formula, case, method, remark, result
amorphous phase of In-Ga-Zn-O with 1:1:4 cation stoichiometry, "Zn atom (bonded to 4 O; 3.94 Å from the defect) at interstitial H (charge -1; as a hydroxyl; nearest metals Zn at 2.5 Å, Zn at 2.6 Å, In at 2.7 Å, In at 2.8 Å and Zn at 2.9 Å)", HSE06 on r2SCAN geometries, "such values missed their lab check; a learned potential made the glass; it may ionize in a larger cell; metals trap two of the electrons, and in HSE06 such forms are almost never as stable as charge +1", ⁶⁷Zn NMR quadrupolar coupling parameter C_Q -25.4 MHz
amorphous InGaZnO4, "Zn atom (neighbours O at 1.94, 1.94, 1.95 and 1.98 Å; nearest metal Zn at 3.03 Å; 2.07 Å from the defect) at an O vacancy (charge +2; the missing O was bonded to 1 In, 1 Ga and 1 Zn; nearest metals In at 1.7 Å, Zn at 2.1 Å, Zn at 3.0 Å, Ga at 3.1 Å and Ga at 3.4 Å)", LAK on r2SCAN geometries, such values missed their lab check; a learned potential made the glass; includes a lasting rearrangement of the glass, ⁶⁷Zn NMR quadrupolar coupling parameter C_Q -11.2 MHz; quadrupolar asymmetry parameter η_Q 0.66
amorphous phase of In-Ga-Zn-O with 1:3:6 cation stoichiometry, "Zn atom (bonded to 3 O and 1 H; to 4 O without the defect; 1.84 Å from the defect) (the higher in coupling of 2 such) at an O vacancy holding one H (charge +1; as H on metal; the missing O was bonded to 1 Ga and 3 Zn; nearest metals Zn at 1.7 Å, Zn at 1.9 Å, Zn at 2.2 Å, Ga at 2.9 Å and Zn at 2.9 Å)", LAK on r2SCAN geometries, "such values missed their lab check; a learned potential made the glass; the sign means little, as η is near 1", ⁶⁷Zn NMR quadrupolar coupling parameter C_Q 23.4 MHz
amorphous phase of In-Ga-Zn-O with 1:3:2 cation stoichiometry, "Zn atom (bonded to 4 O at 1.94 to 2.06 Å), pristine structure from quench run 7", LAK on r2SCAN geometries, such values missed their lab check; a learned potential made the glass, ⁶⁷Zn NMR quadrupolar coupling parameter C_Q 22.3 MHz
amorphous phase of In-Ga-Zn-O with 2:1:1 cation stoichiometry, "Zn atom (bonded to 4 O; 3.69 Å from the defect) at an O vacancy holding one H (charge -1; as H on metal; the missing O was bonded to 1 In, 1 Ga and 2 Zn; nearest metals In at 1.8 Å, Zn at 2.0 Å, Zn at 2.3 Å, Ga at 2.7 Å and Ga at 3.5 Å)", r²SCAN, "such values missed their lab check; a learned potential made the glass; it may ionize in a larger cell; metals trap two of the electrons, and in HSE06 such forms are almost never as stable as charge +1", ⁶⁷Zn NMR quadrupolar coupling parameter C_Q 17.4 MHz; quadrupolar asymmetry parameter η_Q 0.77
a-In-Zn-O (cation ratio In:Zn = 1:1), "Zn atom (bonded to 3 O; to 4 O without the defect; 2.52 Å from the defect) at interstitial H (charge -1; as a hydroxyl; nearest metals Zn at 2.5 Å, Zn at 2.5 Å, Zn at 2.6 Å, In at 2.6 Å and In at 2.6 Å)", HSE06 on r2SCAN geometries, "such values missed their lab check; a learned potential made the glass; metals trap two of the electrons, and in HSE06 such forms are almost never as stable as charge +1", ⁶⁷Zn NMR quadrupolar coupling parameter C_Q 46.8 MHz
amorphous In-Ga-Zn oxide (In:Ga:Zn = 1:1:2), "Zn atom (bonded to 4 O; 2.41 Å from the defect) at an O vacancy (charge +2; the missing O was bonded to 2 In and 2 Zn; nearest metals In at 2.0 Å, Zn at 2.4 Å, In at 2.5 Å, Zn at 3.2 Å and Zn at 3.3 Å)", r²SCAN, such values missed their lab check; a learned potential made the glass; includes a lasting rearrangement of the glass, ⁶⁷Zn NMR quadrupolar coupling parameter C_Q -26.4 MHz; quadrupolar asymmetry parameter η_Q 0.75
amorphous In-Ga-Zn oxide (In:Ga:Zn = 2:1:2), "Zn atom (bonded to 4 O at 1.91 to 2.06 Å), defect-free, quenched sample 3", HSE06 on r2SCAN geometries, such values missed their lab check; a learned potential made the glass, ⁶⁷Zn NMR quadrupolar coupling parameter C_Q 20.0 MHz
a-In-Zn-O (cation ratio In:Zn = 1:5), "Zn atom (bonded to 4 O; 3.84 Å from the defect) at interstitial H (charge +1; as a hydroxyl; nearest metals Zn at 2.4 Å, In at 2.8 Å, Zn at 2.8 Å, Zn at 2.8 Å and In at 2.9 Å)", r²SCAN, such values missed their lab check; a learned potential made the glass; includes a lasting rearrangement of the glass, ⁶⁷Zn NMR quadrupolar coupling parameter C_Q -24.2 MHz; quadrupolar asymmetry parameter η_Q 0.73
amorphous In-Zn oxide (In:Zn = 1:3), "Zn atom (bonded to 4 O; 2.52 Å from the defect) at an O vacancy holding one H (charge +1; as H on metal; the missing O was bonded to 4 Zn; nearest metals Zn at 1.7 Å, Zn at 2.0 Å, Zn at 2.4 Å, Zn at 2.6 Å and Zn at 3.4 Å)", r²SCAN, such values missed their lab check; a learned potential made the glass; includes a lasting rearrangement of the glass, ⁶⁷Zn NMR quadrupolar coupling parameter C_Q 25.0 MHz; quadrupolar asymmetry parameter η_Q 0.48
a-Ga-Zn-O (cation ratio Ga:Zn = 1:2), "Zn atom (bonded to 4 O at 1.88 to 2.04 Å), pristine structure from quench run 1", HSE06 on r2SCAN geometries, such values missed their lab check; a learned potential made the glass, ⁶⁷Zn NMR quadrupolar coupling parameter C_Q -24.4 MHz
amorphous In-Ga-Zn oxide (In:Ga:Zn = 5:1:6), "Zn atom (bonded to 4 O at 1.93 to 2.10 Å), defect-free, quenched sample 4", HSE06 on r2SCAN geometries, such values missed their lab check; a learned potential made the glass, ⁶⁷Zn NMR quadrupolar coupling parameter C_Q 19.5 MHz
amorphous phase of In-Ga-Zn-O with 4:1:1 cation stoichiometry, "Zn atom (bonded to 4 O; 3.04 Å from the defect) at an O vacancy (charge +2; the missing O was bonded to 3 In and 1 Ga; nearest metals In at 2.2 Å, Ga at 2.2 Å, In at 2.4 Å, In at 2.7 Å and Zn at 3.0 Å)", HSE06 on r2SCAN geometries, such values missed their lab check; a learned potential made the glass; includes a lasting rearrangement of the glass, ⁶⁷Zn NMR quadrupolar coupling parameter C_Q 26.8 MHz
amorphous phase of In-Ga-Zn-O with 4:2:3 cation stoichiometry, "Zn atom (bonded to 4 O; 3.43 Å from the defect) at interstitial H (charge -1; as H on metal; nearest metals In at 1.9 Å, Ga at 2.0 Å, Ga at 2.1 Å, Ga at 2.8 Å and Zn at 3.4 Å)", r²SCAN, such values missed their lab check; a learned potential made the glass; usually not the lowest form at this charge, ⁶⁷Zn NMR quadrupolar coupling parameter C_Q -19.9 MHz; quadrupolar asymmetry parameter η_Q 0.33
amorphous Ga-Zn oxide (Ga:Zn = 1:1), "Zn atom (bonded to 4 O; 3.98 Å from the defect) at interstitial H (charge -1; as H on metal; nearest metals Zn at 1.7 Å, Zn at 1.9 Å, Ga at 2.4 Å, Ga at 3.2 Å and Zn at 3.3 Å)", r²SCAN, such values missed their lab check; a learned potential made the glass; usually not the lowest form at this charge, ⁶⁷Zn NMR quadrupolar coupling parameter C_Q 5.3 MHz; quadrupolar asymmetry parameter η_Q 0.65
a-In-Zn-O (cation ratio In:Zn = 1:2), "Zn atom (bonded to 3 O; to 4 O without the defect; 1.74 Å from the defect) at an O vacancy (charge 0; the missing O was bonded to 1 In and 3 Zn; nearest metals In at 1.3 Å, Zn at 1.7 Å, Zn at 2.4 Å, Zn at 2.6 Å and Zn at 3.5 Å)", r²SCAN, such values missed their lab check; a learned potential made the glass, ⁶⁷Zn NMR quadrupolar coupling parameter C_Q -17.9 MHz; quadrupolar asymmetry parameter η_Q 0.68